Calculated properties

NbNi2Ag in P4/mmm
functional: DFT (PBEsol)
lowest optical phonon at the zone centre (negative if imaginary): 114.3 cm⁻¹

ZrTiGe₂ in P2/m, #10
functional: HSE06 hybrid DFT
lowest optical phonon at the zone centre (negative if imaginary): 99.25 cm⁻¹

V₂TiSiC₄ in P3m1, #156
functional: MACE-MPA-0 (machine-learned potential)
lowest optical phonon at the zone centre (negative if imaginary): 94.94 cm⁻¹

CO2 in P42/mnm, at 4 GPa
functional: PET-MAD-S 1.6+D3(BJ) (machine-learned potential)
lowest optical phonon at the zone centre (negative if imaginary): 144.4 cm⁻¹

In₄N₂PAs in Pm, #6, [010], [001] shear strain component = +2.25%
functional: PET-OMAD-S (machine-learned potential)
lowest optical phonon at the zone centre (negative if imaginary): 41.42 cm⁻¹

N in C2/c
functional: rVV10
lowest optical phonon at the zone centre (negative if imaginary): 49.91 cm⁻¹

cubic TiS₂ in Fd-3m, #227
functional: DFT (PBEsol)
lowest optical phonon at the zone centre (negative if imaginary): 76.16 cm⁻¹

ScCoSi in P4/nmm, #129
functional: PET-OMat-S (machine-learned potential)
lowest optical phonon at the zone centre (negative if imaginary): 176.5 cm⁻¹